Simulation summary

formula	symmetry	functional	remark	result
orthorhombic C4H8ClLiO2	P212121	r²SCAN and r²SCAN+rVV10	signs depend on the cell's orientation	electro-optic tensor element r63 0.31 pm/V; electro-optic tensor element r52 -0.09 pm/V; electro-optic tensor element r41 -0.01 pm/V
orthorhombic Y2MgS4	Cmc21	r2SCAN	signs depend on the cell's orientation	electro-optic tensor element r13 -2.64 pm/V; electro-optic tensor element r33 1.54 pm/V; electro-optic tensor element r51 -1.01 pm/V; electro-optic tensor element r42 0.36 pm/V; electro-optic tensor element r23 0.01 pm/V
rhombohedral ZnAlPSe	R3m	r2SCAN	signs depend on the cell's orientation	electro-optic tensor element r33 -1.40 pm/V; electro-optic tensor element r22 1.22 pm/V; electro-optic tensor element r51 0.99 pm/V; electro-optic tensor element r13 0.98 pm/V
orthorhombic GaO	Imm2	r2SCAN	signs depend on the cell's orientation	electro-optic tensor element r33 0.97 pm/V; electro-optic tensor element r51 0.91 pm/V; electro-optic tensor element r13 0.79 pm/V; electro-optic tensor element r23 0.68 pm/V; electro-optic tensor element r42 -0.15 pm/V
monoclinic CaP2N4	Cc	r2SCAN	signs depend on the cell's orientation	electro-optic tensor element r51 1.60 pm/V; electro-optic tensor element r13 1.48 pm/V; electro-optic tensor element r33 -1.40 pm/V; electro-optic tensor element r21 1.23 pm/V; electro-optic tensor element r62 1.03 pm/V; electro-optic tensor element r23 -0.67 pm/V
cubic Zn4TeSe3	P-43m	r²SCAN and r²SCAN+rVV10	signs depend on the cell's orientation	electro-optic tensor element r41 2.48 pm/V
monoclinic TeOF2	P21	r2SCAN	signs depend on the cell's orientation	electro-optic tensor element r63 -0.86 pm/V; electro-optic tensor element r61 0.67 pm/V
orthorhombic CaGeS2	Pmc21	r2SCAN	signs depend on the cell's orientation	electro-optic tensor element r33 7.66 pm/V; electro-optic tensor element r51 4.51 pm/V; electro-optic tensor element r23 4.09 pm/V; electro-optic tensor element r42 1.24 pm/V; electro-optic tensor element r13 0.27 pm/V